Relaxed structures from a DFT study of AlBr2 adsorbed on Al-terminated D023-ZrAl3(110)

They can include metastable forms and reference structures, such as a clean host or a free molecule. Learned potentials proposed many of the starting structures, and made any amorphous part.

A slab (Al67Br2Zr18), relaxed in rev-vdW-DF2 with the first 48 atoms held:
87
Lattice="12.1265 0 0 -0.2084 12.1247 0 0 0 25" pbc="T T F"
Al 6.063 0 6
Al 0.993 1.01 6
Al 8.05 2.021 6
Al 2.979 3.031 6
Al 10.036 4.042 6
Al 4.966 5.052 6
Al -0.104 6.062 6
Al 6.952 7.073 6
Al 1.882 8.083 6
Al 8.938 9.094 6
Al 3.869 10.104 6
Al 10.925 11.114 6
Al 3.529 0.505 7.417
Zr 10.662 1.439 7.417
Zr 5.437 2.602 7.417
Al 0.444 3.537 7.417
Al 7.502 4.546 7.417
Zr 2.508 5.481 7.417
Zr 9.41 6.644 7.417
Al 4.416 7.579 7.417
Al 11.474 8.588 7.417
Zr 6.481 9.523 7.417
Zr 1.256 10.685 7.417
Al 8.389 11.62 7.417
Al 6.063 0 8.834
Al 0.993 1.01 8.834
Al 8.05 2.021 8.834
Al 2.979 3.031 8.834
Al 10.036 4.042 8.834
Al 4.966 5.052 8.834
Al -0.104 6.062 8.834
Al 6.952 7.073 8.834
Al 1.882 8.083 8.834
Al 8.938 9.094 8.834
Al 3.869 10.104 8.834
Al 10.925 11.114 8.834
Zr 3.451 0.581 10.25
Al 10.584 1.516 10.25
Al 5.515 2.525 10.25
Zr 0.522 3.46 10.25
Zr 7.423 4.623 10.25
Al 2.43 5.558 10.25
Al 9.488 6.567 10.25
Zr 4.495 7.502 10.25
Zr 11.396 8.665 10.25
Al 6.403 9.599 10.25
Al 1.334 10.608 10.25
Zr 8.467 11.543 10.25
Al 8.047 2.035 11.59
Al 10.032 4.039 11.587
Al 12.018 6.065 11.588
Al 1.884 8.087 11.586
Al 3.869 10.101 11.587
Al 5.864 12.122 11.581
Al 1.006 1.017 11.703
Al 2.977 3.027 11.699
Al 4.985 5.068 11.722
Al 6.94 7.058 11.726
Al 8.95 9.103 11.72
Al 10.903 11.092 11.737
Zr 5.448 2.587 13.048
Zr 2.503 5.498 13.046
Zr 6.468 9.524 13.05
Zr 10.646 1.461 13.051
Zr 9.419 6.635 13.061
Zr 1.252 10.691 13.069
Al 8.42 11.569 13.339
Al 3.466 0.569 13.423
Al 0.543 3.463 13.363
Al 7.458 4.579 13.431
Al 4.481 7.514 13.416
Al 11.414 8.635 13.386
Al 10.069 4.078 14.231
Al -0.093 6.064 14.244
Al 1.882 8.092 14.243
Al 3.862 10.1 14.242
Al 5.826 12.107 14.229
Al 7.976 1.991 14.316
Al 2.998 3.043 14.5
Al 4.983 5.059 14.546
Al 8.952 9.124 14.548
Al 1.024 0.986 14.602
Al 6.944 7.058 14.55
Al 10.93 11.076 14.56
Al 10.518 1.56 15.746
Br 8.531 1.724 17.071
Br 0.286 1.583 17.235

A slab (Al67Br2Zr18), relaxed in rev-vdW-DF2 with the first 48 atoms held:
87
Lattice="12.1265 0 0 -0.2084 12.1247 0 0 0 25" pbc="T T F"
Al 6.063 0 6
Al 0.993 1.01 6
Al 8.05 2.021 6
Al 2.979 3.031 6
Al 10.036 4.042 6
Al 4.966 5.052 6
Al -0.104 6.062 6
Al 6.952 7.073 6
Al 1.882 8.083 6
Al 8.938 9.094 6
Al 3.869 10.104 6
Al 10.925 11.114 6
Al 3.529 0.505 7.417
Zr 10.662 1.439 7.417
Zr 5.437 2.602 7.417
Al 0.444 3.537 7.417
Al 7.502 4.546 7.417
Zr 2.508 5.481 7.417
Zr 9.41 6.644 7.417
Al 4.416 7.579 7.417
Al 11.474 8.588 7.417
Zr 6.481 9.523 7.417
Zr 1.256 10.685 7.417
Al 8.389 11.62 7.417
Al 6.063 0 8.834
Al 0.993 1.01 8.834
Al 8.05 2.021 8.834
Al 2.979 3.031 8.834
Al 10.036 4.042 8.834
Al 4.966 5.052 8.834
Al -0.104 6.062 8.834
Al 6.952 7.073 8.834
Al 1.882 8.083 8.834
Al 8.938 9.094 8.834
Al 3.869 10.104 8.834
Al 10.925 11.114 8.834
Zr 3.451 0.581 10.25
Al 10.584 1.516 10.25
Al 5.515 2.525 10.25
Zr 0.522 3.46 10.25
Zr 7.423 4.623 10.25
Al 2.43 5.558 10.25
Al 9.488 6.567 10.25
Zr 4.495 7.502 10.25
Zr 11.396 8.665 10.25
Al 6.403 9.599 10.25
Al 1.334 10.608 10.25
Zr 8.467 11.543 10.25
Al 6.067 0 11.588
Al 8.046 2.019 11.586
Al 10.033 4.045 11.588
Al -0.101 6.067 11.586
Al 1.868 8.085 11.59
Al 3.871 10.095 11.58
Al 0.997 1.014 11.7
Al 2.974 3.018 11.702
Al 4.988 5.074 11.737
Al 6.943 7.061 11.72
Al 8.953 9.106 11.726
Al 10.909 11.095 11.721
Zr 10.645 1.444 13.046
Zr 6.479 9.536 13.05
Zr 1.272 10.675 13.049
Zr 5.432 2.606 13.069
Zr 2.486 5.496 13.052
Zr 9.418 6.635 13.061
Al 4.468 7.549 13.339
Al 3.464 0.566 13.423
Al 0.519 3.439 13.364
Al 7.453 4.605 13.387
Al 11.441 8.631 13.432
Al 8.455 11.557 13.416
Al 6.068 0.007 14.242
Al 8.041 2.021 14.243
Al 10.035 4.031 14.244
Al 11.985 6.029 14.231
Al 3.887 10.133 14.229
Al 1.912 8.157 14.318
Al 0.981 0.992 14.501
Al 6.922 7.06 14.547
Al 10.918 11.098 14.545
Al 3.006 3.002 14.599
Al 5.003 5.049 14.561
Al 8.953 9.102 14.55
Al 2.375 5.624 15.747
Br 2.186 7.609 17.072
Br 2.382 3.729 17.233

A slab (Al67Br2Zr18), relaxed in rev-vdW-DF2 with the first 48 atoms held:
87
Lattice="12.1265 0 0 -0.2084 12.1247 0 0 0 25" pbc="T T F"
Al 6.063 0 6
Al 0.993 1.01 6
Al 8.05 2.021 6
Al 2.979 3.031 6
Al 10.036 4.042 6
Al 4.966 5.052 6
Al -0.104 6.062 6
Al 6.952 7.073 6
Al 1.882 8.083 6
Al 8.938 9.094 6
Al 3.869 10.104 6
Al 10.925 11.114 6
Al 3.529 0.505 7.417
Zr 10.662 1.439 7.417
Zr 5.437 2.602 7.417
Al 0.444 3.537 7.417
Al 7.502 4.546 7.417
Zr 2.508 5.481 7.417
Zr 9.41 6.644 7.417
Al 4.416 7.579 7.417
Al 11.474 8.588 7.417
Zr 6.481 9.523 7.417
Zr 1.256 10.685 7.417
Al 8.389 11.62 7.417
Al 6.063 0 8.834
Al 0.993 1.01 8.834
Al 8.05 2.021 8.834
Al 2.979 3.031 8.834
Al 10.036 4.042 8.834
Al 4.966 5.052 8.834
Al -0.104 6.062 8.834
Al 6.952 7.073 8.834
Al 1.882 8.083 8.834
Al 8.938 9.094 8.834
Al 3.869 10.104 8.834
Al 10.925 11.114 8.834
Zr 3.451 0.581 10.25
Al 10.584 1.516 10.25
Al 5.515 2.525 10.25
Zr 0.522 3.46 10.25
Zr 7.423 4.623 10.25
Al 2.43 5.558 10.25
Al 9.488 6.567 10.25
Zr 4.495 7.502 10.25
Zr 11.396 8.665 10.25
Al 6.403 9.599 10.25
Al 1.334 10.608 10.25
Zr 8.467 11.543 10.25
Al 8.045 2.023 11.587
Al 10.037 4.044 11.586
Al -0.104 6.059 11.588
Al 1.891 8.081 11.58
Al 3.866 10.119 11.589
Al 5.85 12.122 11.587
Al 1.012 1.026 11.721
Al 2.967 3.017 11.726
Al 4.977 5.061 11.72
Al 6.93 7.05 11.737
Al 8.951 9.099 11.702
Al 10.922 11.111 11.698
Zr 10.657 1.456 13.046
Zr 2.495 5.483 13.05
Zr 1.266 10.67 13.048
Zr 5.446 2.593 13.061
Zr 9.406 6.647 13.068
Zr 6.465 9.543 13.053
Al 4.448 7.526 13.341
Al 3.486 0.537 13.431
Al 0.508 3.472 13.416
Al 7.442 4.592 13.385
Al 11.412 8.651 13.421
Al 8.486 11.547 13.362
Al 6.095 0.034 14.233
Al 8.06 2.022 14.244
Al 10.035 4.05 14.243
Al 12.015 6.057 14.243
Al 1.853 8.064 14.229
Al 3.793 10.072 14.313
Al 1.009 1.017 14.544
Al 2.971 3.017 14.55
Al 4.978 5.081 14.548
Al 10.941 11.125 14.5
Al 6.958 7.032 14.561
Al 8.969 9.067 14.599
Al 6.332 9.637 15.751
Br 4.347 9.799 17.078
Br 8.228 9.664 17.238

A slab (Al67Br2Zr18), relaxed in rev-vdW-DF2 with the first 48 atoms held:
87
Lattice="12.1265 0 0 -0.2084 12.1247 0 0 0 25" pbc="T T F"
Al 6.063 0 6
Al 0.993 1.01 6
Al 8.05 2.021 6
Al 2.979 3.031 6
Al 10.036 4.042 6
Al 4.966 5.052 6
Al -0.104 6.062 6
Al 6.952 7.073 6
Al 1.882 8.083 6
Al 8.938 9.094 6
Al 3.869 10.104 6
Al 10.925 11.114 6
Al 3.529 0.505 7.417
Zr 10.662 1.439 7.417
Zr 5.437 2.602 7.417
Al 0.444 3.537 7.417
Al 7.502 4.546 7.417
Zr 2.508 5.481 7.417
Zr 9.41 6.644 7.417
Al 4.416 7.579 7.417
Al 11.474 8.588 7.417
Zr 6.481 9.523 7.417
Zr 1.256 10.685 7.417
Al 8.389 11.62 7.417
Al 6.063 0 8.834
Al 0.993 1.01 8.834
Al 8.05 2.021 8.834
Al 2.979 3.031 8.834
Al 10.036 4.042 8.834
Al 4.966 5.052 8.834
Al -0.104 6.062 8.834
Al 6.952 7.073 8.834
Al 1.882 8.083 8.834
Al 8.938 9.094 8.834
Al 3.869 10.104 8.834
Al 10.925 11.114 8.834
Zr 3.451 0.581 10.25
Al 10.584 1.516 10.25
Al 5.515 2.525 10.25
Zr 0.522 3.46 10.25
Zr 7.423 4.623 10.25
Al 2.43 5.558 10.25
Al 9.488 6.567 10.25
Zr 4.495 7.502 10.25
Zr 11.396 8.665 10.25
Al 6.403 9.599 10.25
Al 1.334 10.608 10.25
Zr 8.467 11.543 10.25
Al 6.065 0.003 11.586
Al 8.049 2.017 11.588
Al 10.045 4.039 11.58
Al 12.02 6.077 11.59
Al 1.878 8.08 11.587
Al 3.864 10.107 11.588
Al 1.005 1.02 11.72
Al 2.958 3.009 11.737
Al 4.978 5.058 11.703
Al 6.949 7.069 11.699
Al 8.958 9.11 11.722
Al 10.912 11.1 11.726
Zr 10.649 1.441 13.05
Zr 9.42 6.628 13.049
Zr 6.476 9.539 13.046
Zr 5.433 2.607 13.069
Zr 2.493 5.503 13.053
Zr 1.264 10.677 13.06
Al 0.474 3.486 13.339
Al 3.469 0.552 13.386
Al 7.44 4.609 13.422
Al 4.516 7.505 13.364
Al 11.43 8.621 13.432
Al 8.453 11.555 13.416
Al 6.063 0.008 14.244
Al 8.043 2.016 14.243
Al 10.007 4.023 14.229
Al 1.915 8.12 14.231
Al 3.879 10.105 14.244
Al 11.948 6.031 14.316
Al 1.005 1.041 14.548
Al 6.971 7.084 14.5
Al 8.955 9.1 14.545
Al 2.983 2.993 14.561
Al 4.996 5.026 14.6
Al 10.917 11.099 14.55
Al 2.363 5.608 15.746
Br 0.38 5.766 17.076
Br 4.262 5.629 17.231
